When Sc6InSn (P4/mmm) is calculated with DFT (r2SCAN), the plasma frequency is 2.74 eV, the vF,rms is 3.10 ×10⁵ m/s, the ρ0λ product is 22.1 ×10⁻¹⁶ Ω m², the min. plasma freq. is 2.59 eV, the largest principal value of ωp is 2.81 eV and the resistivity scaling figure of merit ρλ for the best axis is 20.9 ×10⁻¹⁶ Ω m².